Computed values

gaseous hfac, name: the neutral radical of the hexafluoroacetylacetonato ligand / ωB97X-D3(BJ) / C-O bond length: 1.212 Å / shortest C-C bond length: 1.459 Å / longest C-C bond length: 1.556 Å / C-H bond length: 1.094 Å / shortest C-F bond length: 1.331 Å / longest C-F bond length: 1.342 Å
gaseous cyclohexanone / ωB97X-D3(BJ) / C-O bond length: 1.213 Å / shortest C-C bond length: 1.520 Å / longest C-C bond length: 1.536 Å / shortest C-H bond length: 1.099 Å / longest C-H bond length: 1.106 Å
gaseous PhCHO, name: benzaldehyde / ωB97X-D3(BJ) / C-O bond length: 1.209 Å / shortest C-H bond length: 1.093 Å / longest C-H bond length: 1.119 Å / shortest C-C bond length: 1.392 Å / longest C-C bond length: 1.489 Å
gaseous (CF3)2CHOH, name: hexafluoroisopropanol / ωB97X-D3(BJ) / C-O bond length: 1.395 Å / O-H bond length: 0.965 Å / C-H bond length: 1.092 Å / C-C bond length: 1.538 Å / C-F bond length: 1.338 Å